DFT-HSE06 run on Ag2HgGeTe2S2 (space group C2) finished: calculated minimum vertical gap between the valence and conduction bands = 0.86 eV, calculated band-gap energy (incl. SOC) = 0.72 eV
r2SCAN+rVV10 run on Cu2HgSnTe4 (space group Cmcm) finished: magnetic moment = 0.0 Bohr magnetons per atom
DFT-r2SCAN run on Al12O17 (space group P6_3mc) finished: ρ_calc = 3.19 g/cc, crystal binding energy relative to isolated atoms = 6.26 eV/atom
DFT-r2SCAN run on KSr3Ir2Ta2O12 (space group P42/n), neutral O vacancy, O-rich finished: defect formation energy = 4.4 eV
DFT-r2SCAN run on NaBaTeF (space group P4/nmm) finished: formation enthalpy = -2.5 eV/atom
DFT-r2SCAN run on Zr4MoGe3 (space group I4/mcm) finished: average volume per atom = 18 Å^3/atom
r2SCAN+rVV10 run on LiAlS2 (space group P-4m2) finished: shear elastic modulus = 24 GPa, elastic modulus (E) = 64 GPa
DFT-r2SCAN run on Sm3Au3Sb4 (space group I-43d) finished: ρ_calc = 10.16 g/cc, energy relative to the most stable decomposition products = -56 meV per atom
DFT-HSE06 run on Lu2UTiO8 (space group I-4) finished: magnetic moment = 0.0 Bohr magnetons per atom
DFT-r2SCAN run on InNb3O8 (space group Cmcm) finished: ρ_calc = 4.65 g/cc, energy relative to the most stable decomposition products = 42 meV per atom, crystal binding energy relative to isolated atoms = 6.33 eV/atom
DFT-r2SCAN run on Mo2Ga3 (space group P4/mbm) finished: average volume per atom = 15 Å^3/atom
r2SCAN+U run on Ce15Cu2O32 (space group I4/mmm) finished: formation enthalpy = -3.5 eV/atom
DFT-r2SCAN run on Sc4Mo12N21 (space group P-62m) finished: formation enthalpy = -0.9 eV/atom
r2SCAN+rVV10 run on SbS (space group P21/c) finished: formation enthalpy = -0.2 eV/atom
r2SCAN+U run on Ba4Ni3V(P2O7)4 (space group P1) finished: average volume per atom = 13 Å^3/atom
DFT-r2SCAN run on Ga4SnO7 (space group Pmn2_1), (1 1 1) face finished: E_surf = 1.0 J/m^2
DFT-r2SCAN run on Ba3IrO6 (space group P21/c) finished: maximum on-site magnetic moment = 1.19 Bohr magnetons, magnetic polarization J = 0.00 T, energetic preference for ferromagnetism over the lowest-lying alternative ordering = -24 meV per magnetic atom
DFT-HSE06 run on Li4MgZr3N6 (space group Cm) finished: calculated band gap Eg = 2.9 eV
r2SCAN+U run on LaMn3Fe4O12 (space group Im-3) finished: formation enthalpy = -2.1 eV/atom
DFT-HSE06 run on Tb7As3Se6 (space group P-31m) (remark: 4f levels left out) finished: calculated minimum vertical gap between the valence and conduction bands = 1.83 eV, calculated band-gap energy (incl. SOC) = 0.64 eV
DFT-r2SCAN run on SrLa3Hf2Ru2O12 (space group P1) finished: shear elastic modulus = 65 GPa, elastic modulus (E) = 174 GPa
DFT-r2SCAN run on BaSrC3 (space group P2_1/m) finished: ρ_calc = 4.57 g/cc, energy relative to the most stable decomposition products = 24 meV per atom, crystal binding energy relative to isolated atoms = 5.46 eV/atom
DFT-r2SCAN run on Tl4Nb4O13 (space group F-43m) finished: compression modulus = 143 GPa
r2SCAN+rVV10 run on TiSeS (space group P6_3mc), (0001) face finished: E_surf = 0.2 J/m^2